compound, symmetry, functional, DOS within ~0.4 eV of EF [states/eV per atom]
MgCuPI, Pmm2, LDA, 0.475